With r²SCAN+rVV10, we obtain for the reaction SiMe3* → SiMe2* + Me* (further dissociation; following SiMe3(NMe2) → SiMe3* + NMe2*; the grafted Si is bonded to one Rh of the surface) on bare Rh(111) (0.99 nm² cell) (remark: r2SCAN+rVV10's magnetism here may be an artefact) a TS bond length of the Si–C bond that is cleaved of 2.06 angstrom and a lower bound on ν_imag at the transition state of 121 cm-1.